Simulation summary

When an In atom (bonded to 6 O; 2.95 Å from the defect) at interstitial H (charge -1; as a hydroxyl; nearest metals In at 2.6 Å, In at 2.6 Å, In at 2.7 Å, Zn at 2.9 Å and In at 2.9 Å) in a-InZnO (In:Zn = 5:1) is calculated with r2SCAN (remark: not checked against measurements; a learned potential made the glass; it may ionize in a larger cell; metals trap two of the electrons, and in HSE06 such forms are almost never as stable as charge +1; includes a lasting rearrangement of the glass; without the cell's charged background, about 0.2 eV higher per unit of positive charge; with the core hole its sign may differ), the initial-state In 1s core-level binding energy shift relative to the In average in the defect-free film is -0.04 eV and the ΔEB(In 1s, initial state) with respect to the same site in the defect-free cell is 0.29 eV.

We ran r2SCAN on an In atom (bonded to 7 O; to 6 O without the defect; 3.23 Å from the defect) at interstitial H (charge -1; as a hydroxyl; nearest metals Ga at 2.5 Å, In at 2.6 Å, In at 2.7 Å, In at 3.0 Å and In at 3.2 Å) in a-InGaZnO (In:Ga:Zn = 2:3:1) (remark: not checked against measurements; a learned potential made the glass; it may ionize in a larger cell; metals trap two of the electrons, and in HSE06 such forms are almost never as stable as charge +1; without the cell's charged background, about 0.2 eV higher per unit of positive charge; with the core hole its sign may differ) and found that its initial-state In 1s core-level binding energy shift relative to the In average in the defect-free film is 0.33 eV and its ΔEB(In 1s, initial state) with respect to the same site in the defect-free cell is 0.10 eV.

When an In atom (neighbours O at 2.12, 2.17, 2.18, 2.21 and 2.39 Å; H at 1.82 Å; nearest metal Ga at 3.15 Å; 1.82 Å from the defect) at an O vacancy with one H 2.6 Å away (charge -1; as H on metal; the missing O was bonded to 3 In; the metals nearest to the vacant site are In at 1.9 Å, In at 2.2 Å, In at 2.3 Å, In at 2.9 Å and Zn at 3.2 Å) in amorphous In-Ga-Zn oxide (In:Ga:Zn = 10:1:1) is calculated with r2SCAN (remark: not checked against measurements; a learned potential made the glass; it may ionize in a larger cell; metals trap two of the electrons, and in HSE06 such forms are almost never as stable as charge +1; without the cell's charged background, about 0.2 eV higher per unit of positive charge; with the core hole its sign may differ), the initial-state In 1s core-level binding energy shift relative to the In average in the defect-free film is -0.22 eV and the ΔEB(In 1s, initial state) with respect to the same site in the defect-free cell is -0.24 eV.

When an In atom (bonded to 5 O; 3.52 Å from the defect) at an O vacancy (charge 0; the missing O was bonded to 3 In and 1 Zn; nearest metals In at 2.0 Å, Zn at 2.4 Å, In at 2.5 Å, In at 2.5 Å and In at 3.0 Å) in a-InGaZnO (In:Ga:Zn = 1:3:6) is calculated with r2SCAN (remark: not checked against measurements; a learned potential made the glass; it may ionize in a larger cell; with the core hole its sign may differ), the initial-state In 1s core-level binding energy shift relative to the In average in the defect-free film is -0.07 eV and the ΔEB(In 1s, initial state) with respect to the same site in the defect-free cell is 0.05 eV.

We ran r2SCAN on an In atom (neighbours O at 2.05, 2.17, 2.17 and 2.28 Å; H at 1.77 Å; nearest metal Zn at 2.99 Å; 1.77 Å from the defect) at an O vacancy with one H 2.2 Å away (charge -1; as H on metal; the missing O was bonded to 3 In and 1 Ga; the metals nearest to the vacant site are Ga at 1.6 Å, In at 2.2 Å, In at 2.5 Å, In at 2.5 Å and Ga at 3.4 Å) in amorphous In-Ga-Zn oxide (In:Ga:Zn = 2:1:2) (remark: not checked against measurements; a learned potential made the glass; it may ionize in a larger cell; metals trap two of the electrons, and in HSE06 such forms are almost never as stable as charge +1; without the cell's charged background, about 0.2 eV higher per unit of positive charge; with the core hole its sign may differ) and found that its initial-state In 1s core-level binding energy shift relative to the In average in the defect-free film is 0.13 eV and its ΔEB(In 1s, initial state) with respect to the same site in the defect-free cell is 0.52 eV.

When an In atom (bonded to 5 O; 3.59 Å from the defect) at an O vacancy holding two H (charge 0; as two H on metals; the missing O was bonded to 2 Ga and 1 Zn; nearest metals Ga at 1.7 Å, Zn at 2.6 Å, Ga at 2.6 Å, Ga at 3.1 Å and Ga at 3.1 Å) in amorphous In-Ga-Zn oxide (In:Ga:Zn = 1:2:1) is calculated with r2SCAN (remark: not checked against measurements; a learned potential made the glass; includes a lasting rearrangement of the glass; with the core hole its sign may differ), the initial-state In 1s core-level binding energy shift relative to the In average in the defect-free film is -0.36 eV and the ΔEB(In 1s, initial state) with respect to the same site in the defect-free cell is 0.06 eV.

When an In atom (bonded to 6 O; to 5 O without the defect; 2.52 Å from the defect) at interstitial H (charge -1; as a hydroxyl; nearest metals Zn at 2.2 Å, In at 2.5 Å, Zn at 2.5 Å, Zn at 2.6 Å and Zn at 2.7 Å) in amorphous In-Zn oxide (In:Zn = 1:2) is calculated with r2SCAN (remark: not checked against measurements; a learned potential made the glass; it may ionize in a larger cell; metals trap two of the electrons, and in HSE06 such forms are almost never as stable as charge +1; includes a lasting rearrangement of the glass; without the cell's charged background, about 0.2 eV higher per unit of positive charge; with the core hole its sign may differ), the initial-state In 1s core-level binding energy shift relative to the In average in the defect-free film is -0.29 eV and the ΔEB(In 1s, initial state) with respect to the same site in the defect-free cell is -0.54 eV.

When an In atom (bonded to 7 O; to 6 O without the defect; 3.98 Å from the defect) at interstitial H (charge -1; as H on metal; nearest metals In at 1.8 Å, Ga at 2.5 Å, Ga at 2.8 Å, Ga at 2.9 Å and Ga at 3.0 Å) in amorphous In-Ga oxide (In:Ga = 2:1) is calculated with r2SCAN (remark: not checked against measurements; a learned potential made the glass; usually not the lowest form at this charge; includes a lasting rearrangement of the glass; without the cell's charged background, about 0.2 eV higher per unit of positive charge; with the core hole its sign may differ), the initial-state In 1s core-level binding energy shift relative to the In average in the defect-free film is 0.22 eV and the ΔEB(In 1s, initial state) with respect to the same site in the defect-free cell is 0.33 eV.

We ran r2SCAN on an In atom (neighbours O at 2.04, 2.15, 2.17, 2.31 and 2.34 Å; nearest metal Ga at 3.39 Å; 1.57 Å from the defect) at an O vacancy (charge +2; the missing O was bonded to 2 In and 1 Ga; nearest metals In at 1.6 Å, Ga at 2.6 Å, In at 2.6 Å, Ga at 3.1 Å and Ga at 3.6 Å) in a-InGaO (In:Ga = 1:2) (remark: not checked against measurements; a learned potential made the glass; includes a lasting rearrangement of the glass; without the cell's charged background, about 0.2 eV higher per unit of positive charge; with the core hole its sign may differ) and found that its initial-state In 1s core-level binding energy shift relative to the In average in the defect-free film is 0.73 eV and its ΔEB(In 1s, initial state) with respect to the same site in the defect-free cell is 0.60 eV.

We ran r2SCAN on an In atom (neighbours O at 2.03, 2.04, 2.05 and 2.10 Å; nearest metal Ga at 3.14 Å; 2.17 Å from the defect) at an O vacancy (charge +2; the missing O was bonded to 3 In; nearest metals In at 2.2 Å, In at 2.3 Å, In at 2.4 Å, Ga at 3.6 Å and Ga at 3.8 Å) in amorphous In-Ga oxide (In:Ga = 3:1) (remark: not checked against measurements; a learned potential made the glass; includes a lasting rearrangement of the glass; without the cell's charged background, about 0.2 eV higher per unit of positive charge; with the core hole its sign may differ) and found that its initial-state In 1s core-level binding energy shift relative to the In average in the defect-free film is 0.55 eV and its ΔEB(In 1s, initial state) with respect to the same site in the defect-free cell is 0.75 eV.

When an In atom (bonded to 5 O; 3.54 Å from the defect) at an O vacancy with one H 4.0 Å away (charge -1; as H on metal; the missing O was bonded to 1 In, 1 Ga and 1 Zn; the metals nearest to the vacant site are Ga at 1.4 Å, In at 1.7 Å, Zn at 2.2 Å, Zn at 3.3 Å and In at 3.5 Å) in amorphous InGaZnO4 is calculated with r2SCAN (remark: not checked against measurements; a learned potential made the glass; metals trap two of the electrons, and in HSE06 such forms are almost never as stable as charge +1; without the cell's charged background, about 0.2 eV higher per unit of positive charge; with the core hole its sign may differ), the initial-state In 1s core-level binding energy shift relative to the In average in the defect-free film is 0.00 eV and the ΔEB(In 1s, initial state) with respect to the same site in the defect-free cell is 0.17 eV.

We ran r2SCAN on an In atom (bonded to 5 O; to 6 O without the defect; 2.47 Å from the defect) at an O vacancy holding one H (charge +1; as H on metal; the missing O was bonded to 1 In, 1 Ga and 2 Zn; nearest metals Ga at 1.8 Å, Zn at 2.2 Å, In at 2.5 Å, Zn at 2.9 Å and Ga at 3.2 Å) in a-InGaZnO (In:Ga:Zn = 1:1:2) (remark: not checked against measurements; a learned potential made the glass; without the cell's charged background, about 0.2 eV higher per unit of positive charge; with the core hole its sign may differ) and found that its initial-state In 1s core-level binding energy shift relative to the In average in the defect-free film is 0.48 eV and its ΔEB(In 1s, initial state) with respect to the same site in the defect-free cell is 0.52 eV.

We ran r2SCAN on an In atom (with a share of the trapped electrons; neighbours O at 2.08, 2.26, 2.26, 2.35 and 2.49 Å; nearest metal In at 3.02 Å; 2.81 Å from the defect) at interstitial H (charge -1; as a hydroxyl; nearest metals In at 2.6 Å, In at 2.8 Å, In at 2.8 Å, In at 2.8 Å and In at 3.2 Å) in a-InZnO (In:Zn = 2:1) (remark: not checked against measurements; a learned potential made the glass; it may ionize in a larger cell; metals trap two of the electrons, and in HSE06 such forms are almost never as stable as charge +1; includes a lasting rearrangement of the glass; without the cell's charged background, about 0.2 eV higher per unit of positive charge; with the core hole its sign may differ) and found that its initial-state In 1s core-level binding energy shift relative to the In average in the defect-free film is 0.17 eV and its ΔEB(In 1s, initial state) with respect to the same site in the defect-free cell is 0.06 eV.

We ran r2SCAN on an In atom (bonded to 5 O; 3.48 Å from the defect) at an O vacancy holding two H (charge 0; as two H on metals; the missing O was bonded to 2 In and 1 Ga; nearest metals In at 1.8 Å, Ga at 2.0 Å, In at 2.9 Å, Zn at 3.1 Å and In at 3.3 Å) in amorphous In-Ga-Zn oxide (In:Ga:Zn = 3:1:1) (remark: not checked against measurements; a learned potential made the glass; includes a lasting rearrangement of the glass; with the core hole its sign may differ) and found that its initial-state In 1s core-level binding energy shift relative to the In average in the defect-free film is -0.01 eV and its ΔEB(In 1s, initial state) with respect to the same site in the defect-free cell is -0.15 eV.

We ran r2SCAN on an In atom (bonded to 6 O; 3.79 Å from the defect) at interstitial H (charge -1; as H on metal; nearest metals Ga at 1.6 Å, Ga at 1.9 Å, Ga at 2.6 Å, Ga at 2.9 Å and Ga at 3.0 Å) in a-InGaO (In:Ga = 1:5) (remark: not checked against measurements; a learned potential made the glass; usually not the lowest form at this charge; without the cell's charged background, about 0.2 eV higher per unit of positive charge; with the core hole its sign may differ) and found that its initial-state In 1s core-level binding energy shift relative to the In average in the defect-free film is 0.10 eV and its ΔEB(In 1s, initial state) with respect to the same site in the defect-free cell is -0.15 eV.

We ran r2SCAN on an In atom (bonded to 5 O; 3.05 Å from the defect) at an O vacancy (charge 0; the missing O was bonded to 3 In and 1 Zn; nearest metals Zn at 1.6 Å, In at 2.0 Å, In at 2.0 Å, In at 2.9 Å and In at 3.1 Å) in amorphous In-Zn oxide (In:Zn = 1:1) (remark: not checked against measurements; a learned potential made the glass; with the core hole its sign may differ) and found that its initial-state In 1s core-level binding energy shift relative to the In average in the defect-free film is -0.11 eV and its ΔEB(In 1s, initial state) with respect to the same site in the defect-free cell is 0.03 eV.

When an In atom (bonded to 5 O; 3.85 Å from the defect) at interstitial H (charge -1; as a hydroxyl; nearest metals In at 2.4 Å, Ga at 2.6 Å, In at 2.8 Å, Ga at 3.1 Å and Ga at 3.3 Å) in a-InGaO (In:Ga = 1:1) is calculated with r2SCAN (remark: not checked against measurements; a learned potential made the glass; metals trap two of the electrons, and in HSE06 such forms are almost never as stable as charge +1; without the cell's charged background, about 0.2 eV higher per unit of positive charge; with the core hole its sign may differ), the initial-state In 1s core-level binding energy shift relative to the In average in the defect-free film is -0.35 eV and the ΔEB(In 1s, initial state) with respect to the same site in the defect-free cell is -0.32 eV.

We ran r2SCAN on an In atom (bonded to 6 O; 3.21 Å from the defect) at an O vacancy holding two H (charge +2; as one H on metal and a hydroxyl; the missing O was bonded to 1 In, 2 Ga and 1 Zn; nearest metals Ga at 1.7 Å, Zn at 2.0 Å, In at 2.2 Å, Ga at 2.9 Å and In at 3.8 Å) in a-InGaZnO (In:Ga:Zn = 2:1:1) (remark: not checked against measurements; a learned potential made the glass; without the cell's charged background, about 0.2 eV higher per unit of positive charge; with the core hole its sign may differ) and found that its initial-state In 1s core-level binding energy shift relative to the In average in the defect-free film is -0.49 eV and its ΔEB(In 1s, initial state) with respect to the same site in the defect-free cell is 0.03 eV.

When an In atom (bonded to 5 O; to 6 O without the defect; 2.60 Å from the defect) at an O vacancy (charge +2; the missing O was bonded to 1 In and 2 Ga; nearest metals Ga at 2.6 Å, In at 2.6 Å, Ga at 2.8 Å, Ga at 3.0 Å and Ga at 3.2 Å) in amorphous In-Ga-Zn oxide (In:Ga:Zn = 1:4:1) is calculated with r2SCAN (remark: not checked against measurements; a learned potential made the glass; without the cell's charged background, about 0.2 eV higher per unit of positive charge; with the core hole its sign may differ), the initial-state In 1s core-level binding energy shift relative to the In average in the defect-free film is 0.24 eV and the ΔEB(In 1s, initial state) with respect to the same site in the defect-free cell is 0.28 eV.

We ran r2SCAN on an In atom (bonded to 6 O; 2.68 Å from the defect) at interstitial H (charge +1; as a hydroxyl; nearest metals In at 2.6 Å, In at 2.6 Å, In at 2.6 Å, In at 2.7 Å and In at 2.8 Å) in amorphous In2O3 (remark: not checked against measurements; a learned potential made the glass; without the cell's charged background, about 0.2 eV higher per unit of positive charge; with the core hole its sign may differ) and found that its initial-state In 1s core-level binding energy shift relative to the In average in the defect-free film is 0.34 eV and its ΔEB(In 1s, initial state) with respect to the same site in the defect-free cell is 0.15 eV.

When an In atom (bonded to 4 O; 2.91 Å from the defect) at interstitial H (charge -1; as H on metal; nearest metals Ga at 1.8 Å, Zn at 1.8 Å, Zn at 2.8 Å, In at 2.9 Å and Ga at 3.1 Å) in amorphous In-Ga-Zn oxide (In:Ga:Zn = 1:3:2) is calculated with r2SCAN (remark: not checked against measurements; a learned potential made the glass; usually not the lowest form at this charge; without the cell's charged background, about 0.2 eV higher per unit of positive charge; with the core hole its sign may differ), the initial-state In 1s core-level binding energy shift relative to the In average in the defect-free film is -0.01 eV and the ΔEB(In 1s, initial state) with respect to the same site in the defect-free cell is 0.02 eV.

When an In atom (bonded to 5 O; 3.97 Å from the defect) at interstitial H (charge -1; as a hydroxyl; nearest metals Zn at 2.4 Å, Zn at 2.4 Å, In at 2.6 Å, In at 2.7 Å and Ga at 3.1 Å) in a-InGaZnO (In:Ga:Zn = 5:1:6) is calculated with r2SCAN (remark: not checked against measurements; a learned potential made the glass; it may ionize in a larger cell; metals trap two of the electrons, and in HSE06 such forms are almost never as stable as charge +1; without the cell's charged background, about 0.2 eV higher per unit of positive charge; with the core hole its sign may differ), the initial-state In 1s core-level binding energy shift relative to the In average in the defect-free film is 0.38 eV and the ΔEB(In 1s, initial state) with respect to the same site in the defect-free cell is -0.13 eV.

When an In atom (bonded to 5 O; 3.19 Å from the defect) at an O vacancy (charge +2; the missing O was bonded to 2 In and 1 Zn; nearest metals Zn at 2.3 Å, In at 2.3 Å, In at 2.8 Å, In at 3.1 Å and In at 3.2 Å) in a-InGaZnO (In:Ga:Zn = 2:1:3) is calculated with r2SCAN (remark: not checked against measurements; a learned potential made the glass; without the cell's charged background, about 0.2 eV higher per unit of positive charge; with the core hole its sign may differ), the initial-state In 1s core-level binding energy shift relative to the In average in the defect-free film is 0.42 eV and the ΔEB(In 1s, initial state) with respect to the same site in the defect-free cell is 0.12 eV.

When an In atom (bonded to 5 O; 3.33 Å from the defect) (the higher in shift of 2 such) at an O vacancy holding two H (charge 0; as two H on metals; the missing O was bonded to 1 In and 3 Zn; nearest metals In at 2.0 Å, Zn at 2.1 Å, Zn at 2.1 Å, Zn at 2.3 Å and In at 3.3 Å) in a-InZnO (In:Zn = 1:3) is calculated with r2SCAN (remark: not checked against measurements; a learned potential made the glass; with the core hole its sign may differ), the initial-state In 1s core-level binding energy shift relative to the In average in the defect-free film is 0.43 eV and the ΔEB(In 1s, initial state) with respect to the same site in the defect-free cell is 0.02 eV.

We ran r2SCAN on an In atom (bonded to 5 O; 2.56 Å from the defect) at interstitial H (charge +1; as a hydroxyl; nearest metals In at 2.5 Å, In at 2.6 Å, Zn at 2.6 Å, In at 2.7 Å and Zn at 2.7 Å) in a-InGaZnO (In:Ga:Zn = 5:1:3) (remark: not checked against measurements; a learned potential made the glass; without the cell's charged background, about 0.2 eV higher per unit of positive charge; with the core hole its sign may differ) and found that its initial-state In 1s core-level binding energy shift relative to the In average in the defect-free film is 0.11 eV and its ΔEB(In 1s, initial state) with respect to the same site in the defect-free cell is 0.03 eV.

We ran r2SCAN on an In atom (bonded to 5 O; 3.91 Å from the defect) at interstitial H (charge +1; as a hydroxyl; nearest metals Ga at 2.7 Å, In at 2.7 Å, In at 2.8 Å, In at 2.9 Å and In at 3.0 Å) in a-InGaZnO (In:Ga:Zn = 4:1:1) (remark: not checked against measurements; a learned potential made the glass; includes a lasting rearrangement of the glass; without the cell's charged background, about 0.2 eV higher per unit of positive charge; with the core hole its sign may differ) and found that its initial-state In 1s core-level binding energy shift relative to the In average in the defect-free film is 0.02 eV and its ΔEB(In 1s, initial state) with respect to the same site in the defect-free cell is 0.02 eV.

We ran r2SCAN on an In atom (bonded to 4 O and 1 H; to 5 O without the defect; 1.99 Å from the defect) at interstitial H (charge -1; as H on metal; nearest metals Zn at 1.7 Å, In at 2.0 Å, Ga at 3.0 Å, In at 3.3 Å and Zn at 3.4 Å) in amorphous In-Ga-Zn oxide (In:Ga:Zn = 3:2:1) (remark: not checked against measurements; a learned potential made the glass; usually not the lowest form at this charge; includes a lasting rearrangement of the glass; without the cell's charged background, about 0.2 eV higher per unit of positive charge; with the core hole its sign may differ) and found that its initial-state In 1s core-level binding energy shift relative to the In average in the defect-free film is 0.36 eV and its ΔEB(In 1s, initial state) with respect to the same site in the defect-free cell is 0.02 eV.